formula & space group & functional & result \\
\hline
monoclinic SrCa2YS4 & P2/m, No. 10 & DFT-r2SCAN & unscreened plasma energy of free electrons 3.44 eV; least unscreened plasma energy over polarisations 3.24 eV; lowest plasmon 1.63 eV; width of clear window above plasmon 2.37 eV; sunlight absorbed by an opaque piece 67 %; daylight through a 10 nm film 94 % \\
tetragonal SrCoRuP2 & I-4m2, No. 119 & DFT-r2SCAN & permittivity at 633 nm (ε1) 2.3; permittivity at 633 nm (ε2) 13 \\
RbNa2CrF8 & P-1 & r²SCAN+U & energy above hull 47 meV/atom; density 3.28 g/cm³ \\
tetragonal InGeMoO6 & P42nm, No. 102 & r²SCAN+U & electron density of states mass 4.9 m_e; effective density of conduction states at 300 K 2.7e+20 per cm³; distance to the next conduction band of its spin 0.15 eV; hole mass 2.9 m_e; hole density of states mass 6.5 m_e; effective density of valence states at 300 K 4.2e+20 per cm³ \\
hexagonal La3Au2Sb3 & P63/mmc, No. 194 & r²SCAN+rVV10 & interband ε2 (3 eV) 14; interband ε2 (5 eV) 8.3 \\
trigonal BaYInBr6 & P-31c, No. 163 & r²SCAN+rVV10 & field gradient Vzz (Ba) 5.32 ×10²¹ V/m²; field gradient's asymmetry (Ba) 0.00; quadrupole coupling size (Ba) 30.4 MHz; highest NQR line (Ba) 15.2 MHz; field gradient Vzz (Y) 0.45 ×10²¹ V/m²; field gradient's asymmetry (Y) 0.00 \\
orthorhombic CuMgScSe3 & Cmcm, No. 63 & DFT-HSE06 & computed band gap 1.48 eV \\
Y3SnN & Pm-3m & DFT-r2SCAN & mean Bader charge (Y) 1.49 e; mean Bader charge (Sn) -2.37 e; mean Bader charge (N) -2.10 e \\
monoclinic La2Mg3Pd2 & C2/m, No. 12 & DFT-r2SCAN & elastic constant (C46) 3.1 GPa \\
tetragonal HfNi6Sn & P4/mmm, No. 123 & DFT-r2SCAN & volume 12.6 Å³/atom \\
Ca2Ag3In5 & Cmc21 & DFT-r2SCAN & plasma frequency 3.83 eV; rms Fermi velocity 6.04 ×10⁵ m/s; resistivity times mean free path 21.7 ×10⁻¹⁶ Ω m²; lowest plasma frequency 2.58 eV; highest plasma frequency 4.71 eV; resistivity times mean free path along best axis 15.2 ×10⁻¹⁶ Ω m² \\
BaLa2BeS5 & P21/c & DFT-r2SCAN & electrons per atom (filled shells, Ba 5p) 6.0; band centre from the valence band top (filled shells, Ba 5p) -12.22 eV; electrons per atom (filled shells, La 5d) 1.7; electrons per atom (filled shells, La 4f) 0.2; band centre from the valence band top (filled shells, La 4f) -1.45 eV; electrons per atom (filled shells, S 3p) 4.8 \\
monoclinic KFeSe2 & C2/c, No. 15 & r²SCAN+rVV10 & field gradient Vzz (Se) -10.8 ×10²¹ V/m²; field gradient's asymmetry (Se) 0.46 \\
tetragonal Ni3Cu & I4/mmm, No. 139 & r²SCAN + spin-orbit coupling & orbital moments (spins along c, Cu) 0.003 μB; orbital moments (spins along a, Cu) 0.003 μB \\
monoclinic La3Ag4Zn2 & C2/m, No. 12 & DFT-r2SCAN & colour CIELAB (L*) 85; colour CIELAB (a*) 3; colour CIELAB (b*) 11; colour CIELAB (C*) 11 \\
monoclinic AgV(SO4)2 & C2/m, No. 12 & r²SCAN+U & nearest neighbours (S–O) 1.44 Å; nearest neighbours (V–O) 2.01 Å; nearest neighbours (Ag–O) 2.38 Å \\